DFT results

Crystal  Symmetry  Functional  Remark  net spin moment [Bohr magnetons per atom]
Er₂Ti₂O₇ (erbium titanium oxide)  Fd-3m  r2SCAN  4f moments left out  0.0
Ni₄O(PO₄)₂  P2₁/c  r2SCAN+U  the magnetic order is undecided  0.3
intermetallic Ba₄Ag₃In  Pmm2  r2SCAN  -  0.0
FeCo2  I4/mmm  r2SCAN  -  2.2
KLiZnS₂ (potassium lithium zinc sulfide)  I-4m2  r2SCAN+rVV10  -  0.0
olivine-type Ca₂SiSe₄  -  r2SCAN  -  0.0
intermetallic NbNi₂Al₅  I4/mmm  r2SCAN+rVV10  -  0.0
spinel ZnIn₂O₄  -  r2SCAN+rVV10  -  0.0
C14 WFe₂  -  r2SCAN  -  1.7
K₂Se₂O₇  C2/c  HSE06+D3  -  0.0
InTe (indium telluride)  R3m  HSE06+D3  -  0.0
Bi2Al4O9  Pbam  HSE06  -  0.0